Simulation summary

Task: estimate the Boltzmann equation in r2SCAN+rVV10, with Be's mass set to 3 result for ordered BeSe<sub>0.5</sub>S<sub>0.5</sub> (space group P-4m2, No. 115) (temperature: 300, mass of: Be, mass: 3.0).
Answer: relative coherence contribution to the lattice thermal conductivity at 300 K (BTE, r2SCAN, one element's mass changed) 0.06 %, four-phonon contribution to the total scattering rate of heat-carrying phonons at 300 K with one element's mass modified (BTE, r2SCAN) 2.8 %, κ-weighted median phonon MFP at 300 K with mass substitution on one element (Boltzmann transport, r2SCAN meta-GGA) 454.8 nm, κ<sub>L</sub> along a at 300 K (BTE, r2SCAN, one element's mass modified) 129.83 W/m-K, κ<sub>L</sub> along b at 300 K (r2SCAN, phonon BTE, modified mass for one element) 129.83 W/m-K and lattice thermal conductivity along the c axis at 300 K (BTE, r2SCAN, one element's mass modified) 90.29 W/m-K

Task: estimate the TASK result for ZnSnO2 (space group Pnnm).
Answer: theoretical direct–fundamental bandgap difference (TASK) 0.30 eV

Q: What does r2SCAN, with PBEsol+U's ε∞ give for Pd1 S2 U1 (space group P2<sub>1</sub>/c, No. 14)?
A: The static dielectric constant is 43.2.

Task: estimate the vdW-DF-cx result for I2 P1 Re2 S4 (space group P-1, No. 2).
Answer: D<sub>calc</sub> 5.36 g/cm3 and energy relative to competing phases 32 meV per atom

Task: estimate the r2SCANh result for H1 V2 (space group P4<sub>2</sub>/mnm, No. 136).
Answer: cell volume per atom 9.5 A^3/atom

In the lab, Sc2O3 (Ia-3) shows a formation enthalpy of -1909 kJ/mol, or -3.957 eV/atom (cubic).
Task: estimate the r2SCAN0 result for C-type Sc<sub>2</sub>O<sub>3</sub>.
Answer: formation energy per atom -3.95 eV/atom

Q: What does r2SCAN give for Zn3Al2Si7Se4 (space group P-4m2)?
A: The D<sub>calc</sub> is 3.61 g/cm3, the energy relative to competing phases is 46 meV per atom and the crystal binding energy relative to isolated atoms is 3.79 eV/atom.

Task: estimate the r2SCAN result for Mo1 Nb2 Se6 V1 (space group P6<sub>3</sub>/mcm, No. 193).
Answer: cell volume per atom 20.6 A^3/atom